LAK on r2SCAN geometries run on amorphous In-Ga oxide (In:Ga = 1:1), In atom (bonded to 6 O at 2.15 to 2.26 Å), defect-free, quenched sample 6 (remark: such values missed their lab check, which had only other elements; a learned potential made the glass) finished: ¹¹⁵In quadrupole coupling C_Q (eQV_zz/h) = 208 MHz
HSE06 on r2SCAN geometries run on amorphous In-Ga-Zn-O (In:Ga:Zn = 10:1:1), In atom (bonded to 6 O; 2.53 Å from the defect) at an O vacancy (charge +2; the missing O was bonded to 2 In and 1 Ga; nearest metals Ga at 1.3 Å, In at 2.4 Å, In at 2.5 Å, Zn at 2.9 Å and In at 3.3 Å) (remark: such values missed their lab check, which had only other elements; a learned potential made the glass; includes a lasting rearrangement of the glass) finished: ¹¹⁵In quadrupole coupling C_Q (eQV_zz/h) = 79 MHz
LAK on r2SCAN geometries run on amorphous In-Ga oxide (In:Ga = 2:1), In atom (bonded to 5 O and 1 H; to 5 O without the defect; 1.98 Å from the defect) at interstitial H (charge -1; as H on metal; nearest metals In at 1.8 Å, In at 2.0 Å, In at 3.0 Å, In at 3.4 Å and Ga at 3.5 Å) (remark: such values missed their lab check, which had only other elements; a learned potential made the glass; usually not the lowest form at this charge; includes a lasting rearrangement of the glass) finished: ¹¹⁵In quadrupole coupling C_Q (eQV_zz/h) = 187 MHz
LAK on r2SCAN geometries run on amorphous In-Ga-Zn-O (In:Ga:Zn = 1:4:1), In atom (bonded to 6 O; 3.58 Å from the defect) at interstitial H (charge -1; as H on metal; nearest metals Ga at 1.8 Å, In at 1.9 Å, Ga at 2.8 Å, Ga at 3.0 Å and Zn at 3.2 Å) (remark: such values missed their lab check, which had only other elements; a learned potential made the glass; usually not the lowest form at this charge) finished: ¹¹⁵In quadrupole coupling C_Q (eQV_zz/h) = 177 MHz
DFT-r2SCAN run on amorphous In-Ga-Zn oxide (In:Ga:Zn = 3:2:1), In atom (neighbours O at 2.08, 2.10, 2.12 and 2.15 Å; H at 1.98 Å; nearest metal Zn at 2.82 Å; 1.98 Å from the defect) at an O vacancy holding one H (charge +1; as H on metal; the missing O was bonded to 2 In, 1 Ga and 1 Zn; nearest metals In at 2.0 Å, In at 2.1 Å, Ga at 2.7 Å, Zn at 2.9 Å and Zn at 3.0 Å) (remark: such values missed their lab check, which had only other elements; a learned potential made the glass) finished: ¹¹⁵In quadrupole coupling C_Q (eQV_zz/h) = -152 MHz, electric-field-gradient (EFG) asymmetry η = 0.60
LAK on r2SCAN geometries run on a-In-Ga-O (cation ratio In:Ga = 1:2), In atom (bonded to 6 O; 3.88 Å from the defect) at an O vacancy (charge +2; the missing O was bonded to 1 In and 2 Ga; nearest metals Ga at 2.1 Å, In at 2.1 Å, Ga at 2.2 Å, Ga at 2.6 Å and Ga at 3.4 Å) (remark: such values missed their lab check, which had only other elements; a learned potential made the glass) finished: ¹¹⁵In quadrupole coupling C_Q (eQV_zz/h) = 102 MHz
LAK on r2SCAN geometries run on a-InGaZnO4 (cooling rate 270 K/ps), In atom (bonded to 6 O; 3.38 Å from the defect) at interstitial H (charge +1; as a hydroxyl; nearest metals Ga at 2.4 Å, Zn at 2.5 Å, Ga at 3.2 Å, Ga at 3.3 Å and In at 3.4 Å) (remark: such values missed their lab check, which had only other elements; a learned potential made the glass; the sign means little, as η is near 1) finished: ¹¹⁵In quadrupole coupling C_Q (eQV_zz/h) = 161 MHz
LAK on r2SCAN geometries run on a-In-Zn-O (cation ratio In:Zn = 1:2), In atom (bonded to 6 O; 3.91 Å from the defect) at an O vacancy holding one H (charge +1; as H on metal; the missing O was bonded to 5 Zn; nearest metals Zn at 1.9 Å, Zn at 2.0 Å, Zn at 2.1 Å, Zn at 2.4 Å and Zn at 2.5 Å) (remark: such values missed their lab check, which had only other elements; a learned potential made the glass; the sign means little, as η is near 1) finished: ¹¹⁵In quadrupole coupling C_Q (eQV_zz/h) = -134 MHz
r2SCAN with semicore states run on a-In-Zn-O (cation ratio In:Zn = 5:1), In atom (bonded to 6 O at 2.12 to 2.59 Å), undefected host, quenched structure no. 5 (remark: such values missed their lab check, which had only other elements; a learned potential made the glass) finished: ¹¹⁵In quadrupole coupling C_Q (eQV_zz/h) = 171 MHz
HSE06 on r2SCAN geometries run on a-In-Ga-O (cation ratio In:Ga = 3:1), In atom (bonded to 5 O and 1 H; to 5 O without the defect; 1.96 Å from the defect) at an O vacancy holding two H (charge +2; as one H on metal and a hydroxyl; the missing O was bonded to 3 In and 1 Ga; nearest metals Ga at 2.0 Å, In at 2.1 Å, In at 2.2 Å, In at 2.4 Å and In at 3.6 Å) (remark: such values missed their lab check, which had only other elements; a learned potential made the glass; the sign means little, as η is near 1) finished: ¹¹⁵In quadrupole coupling C_Q (eQV_zz/h) = -257 MHz
LAK on r2SCAN geometries run on amorphous In-Ga-Zn-O (In:Ga:Zn = 2:1:1), In atom (bonded to 5 O at 2.00 to 2.36 Å), undefected host, quenched structure no. 8 (remark: such values missed their lab check, which had only other elements; a learned potential made the glass) finished: ¹¹⁵In quadrupole coupling C_Q (eQV_zz/h) = -219 MHz
DFT-r2SCAN run on a-In-Zn-O (cation ratio In:Zn = 1:3), In atom (bonded to 5 O; to 6 O without the defect; 2.34 Å from the defect) at an O vacancy holding one H (charge -1; as H on metal; the missing O was bonded to 2 In and 2 Zn; nearest metals Zn at 2.1 Å, In at 2.2 Å, In at 2.3 Å, Zn at 2.8 Å and Zn at 3.0 Å) (remark: such values missed their lab check, which had only other elements; a learned potential made the glass; it may ionize in a larger cell; metals trap two of the electrons, and in HSE06 such forms are almost never as stable as charge +1) finished: ¹¹⁵In quadrupole coupling C_Q (eQV_zz/h) = 258 MHz, electric-field-gradient (EFG) asymmetry η = 0.30
r2SCAN with semicore states run on amorphous In-Ga-Zn oxide (In:Ga:Zn = 3:1:1), In atom (bonded to 6 O at 2.09 to 2.26 Å), defect-free, quenched sample 7 (remark: such values missed their lab check, which had only other elements; a learned potential made the glass) finished: ¹¹⁵In quadrupole coupling C_Q (eQV_zz/h) = -138 MHz
HSE06 on r2SCAN geometries run on amorphous In-Ga-Zn-O (In:Ga:Zn = 2:1:3), In atom (bonded to 5 O; 2.88 Å from the defect) at interstitial H (charge +1; as a hydroxyl; nearest metals Zn at 2.3 Å, Ga at 2.5 Å, Ga at 2.6 Å, In at 2.6 Å and In at 2.9 Å) (remark: such values missed their lab check, which had only other elements; a learned potential made the glass) finished: ¹¹⁵In quadrupole coupling C_Q (eQV_zz/h) = 96 MHz
DFT-r2SCAN run on amorphous In-Ga-Zn-O (In:Ga:Zn = 2:1:2), In atom (bonded to 4 O; 3.92 Å from the defect) at interstitial H (charge +1; as a hydroxyl; nearest metals Zn at 2.5 Å, In at 2.6 Å, In at 2.7 Å, Zn at 2.9 Å and In at 3.1 Å) (remark: such values missed their lab check, which had only other elements; a learned potential made the glass) finished: ¹¹⁵In quadrupole coupling C_Q (eQV_zz/h) = -161 MHz, electric-field-gradient (EFG) asymmetry η = 0.78
LAK on r2SCAN geometries run on a-In-Zn-O (cation ratio In:Zn = 2:1), In atom (bonded to 5 O at 2.09 to 2.15 Å), undefected host, quenched structure no. 6 (remark: such values missed their lab check, which had only other elements; a learned potential made the glass) finished: ¹¹⁵In quadrupole coupling C_Q (eQV_zz/h) = 131 MHz
HSE06 on r2SCAN geometries run on amorphous In-Ga-Zn-O (In:Ga:Zn = 5:1:3), In atom (bonded to 5 O; to 6 O without the defect; 2.39 Å from the defect) at an O vacancy (charge +2; the missing O was bonded to 1 In, 1 Ga and 1 Zn; nearest metals Ga at 1.8 Å, Zn at 2.1 Å, In at 2.4 Å, Zn at 3.3 Å and In at 3.4 Å) (remark: such values missed their lab check, which had only other elements; a learned potential made the glass) finished: ¹¹⁵In quadrupole coupling C_Q (eQV_zz/h) = 142 MHz
LAK on r2SCAN geometries run on amorphous In-Ga-Zn oxide (In:Ga:Zn = 5:1:6), In atom (bonded to 6 O; 2.67 Å from the defect) at interstitial H (charge +1; as a hydroxyl; nearest metals Zn at 2.4 Å, Ga at 2.5 Å, In at 2.7 Å, In at 2.7 Å and In at 3.0 Å) (remark: such values missed their lab check, which had only other elements; a learned potential made the glass; includes a lasting rearrangement of the glass) finished: ¹¹⁵In quadrupole coupling C_Q (eQV_zz/h) = 94 MHz
LAK on r2SCAN geometries run on a-In-Zn-O (cation ratio In:Zn = 1:1), In atom (bonded to 6 O at 2.09 to 2.31 Å), undefected host, quenched structure no. 7 (remark: such values missed their lab check, which had only other elements; a learned potential made the glass) finished: ¹¹⁵In quadrupole coupling C_Q (eQV_zz/h) = 134 MHz
HSE06 on r2SCAN geometries run on amorphous In-Ga-Zn-O (In:Ga:Zn = 1:1:2), In atom (with a share of the trapped electrons; neighbours O at 2.15, 2.25, 2.26, 2.26 and 2.47 Å; nearest metal Zn at 2.60 Å; 4.14 Å from the defect) at interstitial H (charge -1; as a hydroxyl; nearest metals Zn at 2.5 Å, Zn at 2.5 Å, Zn at 2.7 Å, Ga at 2.8 Å and In at 3.1 Å) (remark: such values missed their lab check, which had only other elements; a learned potential made the glass; it may ionize in a larger cell; metals trap two of the electrons, and in HSE06 such forms are almost never as stable as charge +1; includes a lasting rearrangement of the glass) finished: ¹¹⁵In quadrupole coupling C_Q (eQV_zz/h) = 93 MHz, electric-field-gradient (EFG) asymmetry η = 0.74
LAK on r2SCAN geometries run on amorphous In-Ga-Zn-O (In:Ga:Zn = 3:1:2), In atom (bonded to 6 O; 3.77 Å from the defect) at an O vacancy (charge +2; the missing O was bonded to 1 In, 1 Ga and 1 Zn; nearest metals Zn at 1.8 Å, Ga at 2.0 Å, In at 2.6 Å, In at 3.3 Å and In at 3.4 Å) (remark: such values missed their lab check, which had only other elements; a learned potential made the glass; the structure isn't a minimum in HSE06) finished: ¹¹⁵In quadrupole coupling C_Q (eQV_zz/h) = 217 MHz